Calculated properties

With transition-state theory on HSE06-D3(BJ)//r2SCAN+rVV10 with a ωB97M-V cluster correction, we obtain for the etch step (*Ge)SiH2(OH) + HCl(g) → *GeH + SiH2Cl(OH)(g) (HCl breaking the last Si-Ge back bond) on Ge(111), with one H on each top Ge atom (1.25 nm² cell) (remark: r2SCAN+rVV10 missed its lab check on barriers) a common logarithm of the rate in s⁻¹ per empty site for crossing the barrier from the gas at 1 Torr and 25 °C of -18.3, a common logarithm of the rate in s⁻¹ per empty site for crossing the barrier from the gas at 1 Torr and 250 °C of -9.5, a common logarithm of the rate in s⁻¹ per empty site for crossing the barrier from the gas at 1 Torr and 600 °C of -4.6, a log₁₀ of the surface reaction rate constant k (s⁻¹) from the adsorbed state at 25 °C of -12.8, a log₁₀ of the surface reaction rate constant k (s⁻¹) from the adsorbed state at 250 °C of -2.1 and a log₁₀ of the surface reaction rate constant k (s⁻¹) from the adsorbed state at 600 °C of 3.6.
With transition-state theory on HSE06-D3(BJ)//r2SCAN+rVV10, we obtain for the reaction O-Mg(C5H5)* + N2H4 → O-Mg(NHNH2)* + CpH (co-reactant's ligand exchange; following O-H* + MgCp2 → O-Mg(C5H5)* + CpH; the grafted Mg is bonded to one O and one OH of the surface) on (101) face of α-cristobalite (SiO2) bearing 4.9 single silanols (≡Si–OH) per square nanometre (1.63 nm² cell) (remark: r2SCAN+rVV10 missed its lab check on barriers; a lower path may exist; the products lie above the transition state) a log_10 r for barrier crossing from the gas phase (r in s⁻¹ per unoccupied site, p = 1 Torr, T = 200 °C) of 0.8, a log_10 r for barrier crossing from the gas phase (r in s⁻¹ per unoccupied site, p = 1 Torr, T = 300 °C) of 0.9, a log_10 r for barrier crossing from the gas phase (r in s⁻¹ per unoccupied site, p = 1 Torr, T = 400 °C) of 1.0, a log10 k for the surface reaction of the adsorbed reactant (k in s⁻¹, 100 °C) of -1.3, a log10 k for the surface reaction of the adsorbed reactant (k in s⁻¹, 200 °C) of 1.5 and a log10 k for the surface reaction of the adsorbed reactant (k in s⁻¹, 300 °C) of 3.4.
With transition-state theory on HSE06-D3(BJ)//r2SCAN+rVV10, we obtain for the reaction N-SiBr3* + NH3 → N-SiBr2(NH2)* + HBr (co-reactant's ligand exchange; following N-H* + SiBr4 → N-SiBr3* + HBr; the grafted Si is bonded to one NH of the surface) on β-Si3N4(0001) (NH2: 6.0/nm², NH: 6.0/nm²) (1.50 nm² cell) (remark: r2SCAN+rVV10 missed its lab check on barriers; the products lie above the transition state) a log_10 r for barrier crossing from the gas phase (r in s⁻¹ per unoccupied site, p = 1 Torr, T = 100 °C) of -1.1, a log_10 r for barrier crossing from the gas phase (r in s⁻¹ per unoccupied site, p = 1 Torr, T = 200 °C) of -0.4, a log_10 r for barrier crossing from the gas phase (r in s⁻¹ per unoccupied site, p = 1 Torr, T = 300 °C) of 0.1, a log_10 r for barrier crossing from the gas phase (r in s⁻¹ per unoccupied site, p = 1 Torr, T = 400 °C) of 0.5, a log10 k for the surface reaction of the adsorbed reactant (k in s⁻¹, 100 °C) of 6.7 and a log10 k for the surface reaction of the adsorbed reactant (k in s⁻¹, 200 °C) of 8.3.
Calculations on the reaction O-H* + SiI4 → O-SiI3* + HI (first ligand exchange) on hydroxylated α-Al2O3(0001) slab carrying 15.3 bridging OH groups per square nanometre (1.37 nm² cell) with transition-state theory on r2SCAN+rVV10 (remark: this method missed its lab check on barriers) yield a log_10 r for barrier crossing from the gas phase (r in s⁻¹ per unoccupied site, p = 1 Torr, T = 100 °C) of -10.1, a log_10 r for barrier crossing from the gas phase (r in s⁻¹ per unoccupied site, p = 1 Torr, T = 200 °C) of -7.9, a log_10 r for barrier crossing from the gas phase (r in s⁻¹ per unoccupied site, p = 1 Torr, T = 300 °C) of -6.4, a log_10 r for barrier crossing from the gas phase (r in s⁻¹ per unoccupied site, p = 1 Torr, T = 400 °C) of -5.4, a log10 k for the surface reaction of the adsorbed reactant (k in s⁻¹, 100 °C) of -5.0 and a log10 k for the surface reaction of the adsorbed reactant (k in s⁻¹, 200 °C) of -1.2.